{"compound": "a-InGaZnO4 model prepared by cooling at 270 K/ps", "system": "O atom (bonded to 2 In and 1 Ga; to 2 In, 1 Ga and 1 Zn without the defect; 3.62 Å from the defect) at interstitial H (charge -1; as a hydroxyl; nearest metals Zn at 2.5 Å, Ga at 2.8 Å, In at 2.9 Å, Zn at 3.0 Å and Ga at 3.1 Å)", "method": "r2SCAN meta-GGA", "remark": "not checked against measurements; a learned potential made the glass; metals trap two of the electrons, and in HSE06 such forms are almost never as stable as charge +1; includes a lasting rearrangement of the glass; without the cell's charged background, about 0.2 eV higher per unit of positive charge; with the core hole its sign may differ", "O 1s BE shift (initial state only) vs. mean O BE of the defect-free film [eV]": -0.52, "O 1s binding energy shift in the initial-state approximation, relative to the same atom without the defect [eV]": -0.26}
{"compound": "α-cristobalite SiO2(101) with 4.9 Q³ silanols/nm²", "system": "Hf atom (bonded to 4 F, and to 2 O of the surface) of intact adsorbed HfF4, at a coverage of 0.61/nm²", "method": "r2SCAN on r2SCAN+rVV10 geometries", "ground-state Bader charge of Hf [e]": 2.75, "Bader charge on core-ionised Hf, counting the hole's positive charge [e]": 3.02, "Bader electrons gained by the adsorbate upon core-hole creation (overestimates the charge transfer)": 0.19}